With rev-vdW-DF2, we obtain for the elementary step CC(C)CHCHCC* + * → CCHCHC(C)C* + C* on Ru(10-15) (remark: not checked against measurements) a reaction energy (each species adsorbed separately) of 0.30 eV.
Calculations on a Si atom (in C4H12N2Si; bonded to 2 N, and to 3 Rh of the surface) of reacted SiH2(NMe2)2 (split into C4H12N2Si (on Rh) and 2 × H (on Rh)) on pristine Rh(111) (adsorbate coverage of 1.01 per nm²) with PBEsol ΔSCF on r²SCAN+rVV10 geometries (remark: not checked against measurements; other products may be lower) yield a core-level Si 2p3/2 binding-energy shift (relative to Si bonded to 2 H and 2 N in gaseous SiH2(NMe2)2, after adding the adsorbate-free surface's work function) of -0.98 eV.
With LAK on r²SCAN geometries, we obtain for an O atom (bonded to 3 In and 1 Zn; 2.98 Å from the defect) at an O vacancy holding one H (charge +1; as H on metal; the missing O was bonded to 1 In and 3 Zn; nearest metals Zn at 1.9 Å, Zn at 2.0 Å, In at 2.4 Å, Zn at 2.8 Å and Zn at 3.1 Å) in amorphous In-Zn-O with In:Zn = 1:5 (remark: such values missed their lab check; a learned potential made the glass) a quadrupole coupling C_Q of ¹⁷O of 2.92 MHz.
With PBEsol at r²SCAN's lattice, we obtain for a chlorine–nitrogen defect pair (Cl_C–N_i) in 4H-carborundum (polytype 4H, total charge Q = 0, local symmetry Cs) a mean distance from N to 2 Si neighbours (for the defect's N) of 1.705 Å.
Calculations on the reaction of adsorbed Ti(NH2)Br3 to give adsorbed Ti(HBr)(NH)Br2 on a slab of TiN(100) terminated by N/Ti with harmonic transition-state theory on RPBE//rev-vdW-DF2 yield a log10 of the forward rate constant in s⁻¹ (200 °C) of -9.9, a log10 of the forward rate constant in s⁻¹ (300 °C) of -5.5, a log10 of the forward rate constant in s⁻¹ (400 °C) of -2.5 and a log10 of the backward rate constant in s⁻¹ (300 °C) of 12.1.
With r2SCAN, we obtain for an O atom (bonded to 1 In and 2 Ga; 2.64 Å from the defect) at an O vacancy holding one H (charge -1; as H on metal; the missing O was bonded to 3 In and 1 Ga; nearest metals In at 2.0 Å, Ga at 2.1 Å, In at 2.2 Å, In at 2.4 Å and Ga at 3.2 Å) in amorphous In-Ga oxide (In:Ga = 1:1) (remark: such values missed their lab check; a learned potential made the glass; it may ionize in a larger cell; metals trap two of the electrons, and in HSE06 such forms are almost never as stable as charge +1) a quadrupole coupling C_Q of ¹⁷O of 5.38 MHz and a field-gradient asymmetry η of 0.44.
With ωB97M-V//r²SCAN+rVV10, we obtain for GeCl4 adsorbed on bare Si(100), with buckled dimers (p(2×2)) (coverage 0.85 per nm², reacted: split into GeCl2 (on Si) and 2 × Cl (on Si), 2 Ge-Cl bonds opened) (remark: the same calculation in r2SCAN+rVV10 missed its lab check; other products may be lower) a reactive adsorption energy from the gas (negative if exothermic) of -5.38 eV.
With r²SCAN+rVV10, we obtain for the reaction In(NMe2)2* + F* + HNMe2(g) → In(NMe2)3* + HF(g) at a top In atom (originally bonded to 3 O and 3 F) on F-terminated bixbyite In2O3(111) (3.4 F nm⁻²) (periodic surface cell, 1.78 nm² in area) (remark: not checked against measurements; a state may be metastable) a reaction energy of the ligand's uptake of 1.44 eV.
With HSE06 (relaxed in HSE06), we obtain for one added water molecule (whole or as two hydroxyls) in amorphous In-Ga-Zn oxide (In:Ga:Zn = 3:1:1) (mean over sites beside voids) (remark: a learned potential made the glass; not checked against measurements, and a related check on crystals missed) an energy as two hydroxyls less that as the whole molecule of -0.48 eV.
With PBEsol on rescaled r²SCAN geometries, we obtain for an unsupported 1.79-nm-thick nanosheet with (100) faces, made of nickel monosilicide (space group Pnma) (atomic layers: 28, termination: Si on Ni (both surfaces), as-cut outer layer spacing: 0.87 Å) (remark: not checked against measurements) an excess energy over the bulk crystal (0 K) of 0.202 eV/atom and an excess energy per nominal surface area (0 K) of 2.45 J/m².
Calculations on a 3-atom W cluster on fluorinated α-Al2O3(0001), with 15.3 bridging F per nm² (lowest form found, unreacted with the surface) with r²SCAN+rVV10 (remark: this method missed its lab check; the flat form isn't level) yield a binding energy per atom against isolated adatoms (positive if bound) of 2.70 eV, an energy to detach one atom as an isolated adatom of 4.35 eV, an energy per atom relative to the bulk metal of 5.48 eV and a binding energy per atom against free atoms (positive if bound) of 2.87 eV.
Calculations on a Ga atom (neighbours O at 1.87, 1.89, 1.89 and 2.01 Å; nearest metal Ga at 2.86 Å; 1.73 Å from the defect) at an O vacancy (charge +1; the missing O was bonded to 3 Ga; nearest metals Ga at 1.7 Å, Ga at 1.9 Å, Ga at 2.4 Å, Ga at 3.3 Å and Ga at 3.6 Å) in amorphous-phase Ga2O3 with HSE06 on r²SCAN geometries (remark: not checked against measurements; a learned potential made the glass; this method's Ga and In couplings were 30 to 70% too small in two measured radicals; the isotropic part lacks core polarization; this form is never the stable one in HSE06) yield an isotropic ⁶⁹Ga hyperfine coupling of 971 MHz, a principal ⁶⁹Ga hyperfine value (smallest in size) of 931 MHz, a principal ⁶⁹Ga hyperfine value (middle in size) of 935 MHz and a principal ⁶⁹Ga hyperfine value (largest in size) of 1049 MHz.
With scalar-relativistic ωB97M-V, we obtain for a neutral Mn atom interacting with a neutral Zn atom in vacuum (head-on impact, CM-frame energies, lowest electronic state obtained) (remark: not checked against measurements) a distance of closest approach (at 1 eV) of 2.268 Å, a distance of closest approach (at 3 eV) of 1.928 Å, a distance of closest approach (at 10 eV) of 1.558 Å, a distance of closest approach (at 30 eV) of 1.265 Å, a distance of closest approach (at 100 eV) of 0.976 Å and a distance of closest approach (at 300 eV) of 0.740 Å.
Calculations on one Nb atom on free-standing monolayer 1T-PtS2 with one S vacancy in the upper face with r²SCAN+rVV10 (remark: this method missed its lab check) yield an energy relative to the free atom (at the transition state for passing through) of -4.79 eV and an energy relative to bulk Nb (at the transition state for passing through) of 1.98 eV.
Calculations on the gas-phase dissociative electron attachment e⁻ + Ir(C5Me5)(C2H4) → Ir(C2H4)⁻ + C5Me5 with PBE0-D3(BJ)//ωB97X-D3(BJ) (remark: not checked against measurements; a ground state's spin is unsure) yield a thermochemical threshold energy at 0 K of 3.40 eV.
Calculations on the reaction SiH3CH3(g) → SiH3* + CH3* (dissociative adsorption) at the two atoms of one dimer (bare Ge and bare Ge) on H-terminated Ge(001)-(2×1) except at the reaction site (slab model with a 2.56 nm² lateral cell) with transition-state theory on rev-vdW-DF2//r²SCAN+rVV10 (remark: r2SCAN+rVV10 missed its lab check on barriers) yield a log10 of the rate of crossing the barrier in s⁻¹ (from the gas at 1 Torr, per free site, 300 °C) of -9.1, a log10 of the rate of crossing the barrier in s⁻¹ (from the gas at 1 Torr, per free site, 400 °C) of -7.5, a log10 of the rate of crossing the barrier in s⁻¹ (from the gas at 1 Torr, per free site, 500 °C) of -6.3, a log10 of the rate constant of crossing the barrier in s⁻¹ (from the adsorbed state, 300 °C) of -2.0, a log10 of the rate constant of crossing the barrier in s⁻¹ (from the adsorbed state, 400 °C) of 0.1 and a log10 of the rate constant of crossing the barrier in s⁻¹ (from the adsorbed state, 500 °C) of 1.6.
With r2SCAN, we obtain for an O atom (bonded to 1 In, 1 Ga and 1 Zn; to 1 In, 1 Ga and 2 Zn without the defect; 2.06 Å from the defect) at interstitial H (charge +1; as a hydroxyl; nearest metals In at 2.5 Å, Zn at 2.5 Å, Zn at 2.5 Å, Ga at 2.9 Å and In at 3.2 Å) in amorphous phase of In-Ga-Zn-O with 1:1:2 cation stoichiometry (remark: not checked against measurements; a learned potential made the glass; without the cell's charged background, about 0.2 eV higher per unit of positive charge; with the core hole its sign may differ) an initial-state O 1s binding-energy shift (relative to its element's mean in the defect-free film) of 0.21 eV and an initial-state O 1s binding-energy shift (relative to the same atom without the defect) of -0.10 eV.
With PBEsol + Kubo-Greenwood, we obtain for Si randomly substituted for Mo in molybdenum (space group Im-3m) (concentration of 3.0 per 100 host sites, no thermal vibrations, isotropic average) (remark: not checked against measurements) a residual resistivity of 19.5 μΩ cm and a residual resistivity per defect concentration of 6.5 μΩ cm per % of sites.
With ωB97M-V//ωB97X-D3(BJ), we obtain for the gas-phase dissociation SiH3(nPr)⁺ → SiH2(nPr)⁺ + H (remark: not checked against measurements) a dissociation energy at 0 K of 1.11 eV.
With LDA, we obtain for polar orthorhombic (Pca21) Hf0.5Zr0.5O2 with La on 12.5% of the cation sites, Ge on 6.25% of the cation sites and compensating vacancies on 3.12% of the O sites (stress-free, one quasi-random Hf13Zr13La4Ge2O62 cell, uniform polarization reversal with oxygen crossing the cation planes, through Pbcm) (remark: not checked against measurements; includes an atom's hop to another site) a switching barrier of 178.8 meV per formula unit, an energy of the reversed state relative to the start, with the dopants left in place of 27.4 meV per formula unit and a spontaneous polarization (half the charge switched along c) of 76.5 μC/cm².
Calculations on Li on In's site in zinc-blende InAs (space group F-43m) (charge -2, no free-carrier scattering, 1e20 defects/cm³) with PBEsol (partly with r²SCAN force constants) + T-matrix and Boltzmann transport (remark: the same calculation in r2SCAN missed its lab check on dopants that give free carriers; the defect's scattering is probably a little low; the change in the bonds probably reaches beyond the atoms calculated; the host's gap nearly or wholly closes in this functional) yield a lattice thermal conductivity at 300 K (free paths limited by boundaries to 20 nm) of 2.30 W/(m K), a lattice thermal conductivity at 300 K (free paths limited by boundaries to 100 nm) of 3.95 W/(m K) and a lattice thermal conductivity at 300 K (free paths limited by boundaries to 1000 nm) of 6.62 W/(m K).
With r2SCAN, we obtain for wurtzite Zn0.67Mg0.33O with Be on 16.7% of the cation sites (stress-free, one quasi-random Zn24Mg16Be8O48 cell, uniform polarization reversal through the layered hexagonal structure) (remark: not checked against measurements) a switching barrier of 104.3 meV per formula unit, an energy of the reversed state relative to the start, with the dopants left in place of -0.5 meV per formula unit and a spontaneous polarization (half the charge switched along c) of 86.2 μC/cm².
Calculations on the gas-phase dissociation Al(CH2SiMe3)Cl2 → Al(CH2SiMe3)Cl + Cl with PBE0-D3(BJ)//ωB97X-D3(BJ) (remark: not checked against measurements) yield a bond dissociation energy at 0 K of 4.98 eV.
With rev-vdW-DF2, we obtain for the reaction star-C4* → CCC* + C* on Al/Co-terminated CoAl(110) (star-C4: three bare carbon atoms around a fourth) (remark: this method missed its lab check; the program warned about an electronic state) an activation barrier from the adsorbed reactant of 0.59 eV.
With r²SCAN+rVV10, we obtain for the band of the skeletal bend at CH bonded to two C (mixed with the skeletal bend at C bonded to two C and N; the 3rd highest in wavenumber of 3 such; one mode per cell) at the reacting site after the step OH* + aniline → NHPh* + H2O on (-111) facet of monoclinic HfO2 hydroxylated to 2.3 terminal and 2.3 bridging OH sites per nm² (computational cell 1.3 nm² in area) (remark: not checked against measurements; the product may have lower forms) an infrared intensity (per cell, field normal to the surface) of 1.5 km/mol.
Calculations on dissociative electron capture by gaseous Hf(CF3)Cl3 to form the HfCl3⁻ anion and neutral CF3 with r²SCAN-D4//ωB97X-D3(BJ) (remark: not checked against measurements) yield a thermochemical threshold energy at 0 K of 1.88 eV.
With r²SCAN+rVV10, we obtain for a surface O atom (bonded to 2 Ti, and to Mo of the adsorbate; level with the adsorbate-free surface's top heavy atom; one of 2 alike) beside the adsorbed product of the step MoO2Cl2 → MoO2Cl* + Cl* on bare rutile TiO2(110) (coverage 0.87 per nm²) (remark: the product may have lower forms) a shortest bond length O-Ti of 2.01 Å, a longest bond length O-Ti of 2.04 Å and a bond length O-Mo (to the adsorbate) of 2.03 Å.
Calculations on V_O with 2 added H near the a-Al2O3/a-InGa3Zn2O8 interface (1.2 Å deep in a-Al2O3, measured from interface 1) with HISS (remark: one site in one model; one charge is only metastable; includes a wider rearrangement of the stack; the same calculation in HSE06 missed its lab check) yield a transition level above valence band of amorphous InGa3Zn2O8 (+2/+1) of 5.27 eV.
Calculations on the reaction 2 CoSi(s) + Si2H6(g) → 2 CoSi2(s) + 3 H2(g) with optB88-vdW//rev-vdW-DF2 (remark: not checked against measurements) yield an electronic reaction energy of -0.77 eV, a reaction free energy with each gas at 1 bar (200 °C) of -1.77 eV, a reaction free energy with each gas at 1 bar (300 °C) of -1.95 eV and a reaction free energy with each gas at 1 bar (400 °C) of -2.14 eV.
Calculations on CH3CC* on Al-terminated Al3Ta(110) with RPBE//rev-vdW-DF2 (remark: the same calculation in rev-vdW-DF2 missed its lab check) yield a formation energy (against CH4(g) and H2(g)) of 4.48 eV.
With harmonic transition-state theory on rev-vdW-DF2, we obtain for the elementary step Ta(NH2)Br4* → Ta(HBr)(NH)Br3* on the N termination of ε-TaN(10-11) (remark: this method missed its lab check on barriers; only an estimate, as no saddle converged; a reactant or product has no intact minimum) a log10 of the backward rate constant in s⁻¹ (300 °C) of 8.9.
With optB88-vdW//r²SCAN+rVV10, we obtain for the reaction O-H* + Ru(tmm)(CO)3 → O-Ru(CO)3(tmm·H)* (Ru(tmm)(CO)3 = tricarbonyl(trimethylenemethane)ruthenium) at a full inhibitor layer of tris(dimethylamino)(methyl)silane (bound by SiMe(NMe2)3 + H* → SiC5H15N2* + C2H7N; 1.4 per nm²) on amorphous SiO2 with 4.1 OH/nm² (1.45 nm² of surface per supercell) (remark: not checked against measurements; one patch of a glass that a learned potential made; the slab has a lower form) a reaction energy (from the separated reactants to the adsorbed products) of -0.46 eV.